First-principles data

According to DFT-PBEsol, ordered K$_{0.5}$Rb$_{0.5}$YCdAs$_{2}$ (space group Cm) has a volume of 26.4 Å3/atom.
At the MACE-MPA-0 (machine-learned potential) level, LaAgSTe (space group P21/c) (+1.6% biaxial strain in the (010) plane) shows a volume of 26.2 Å3/atom.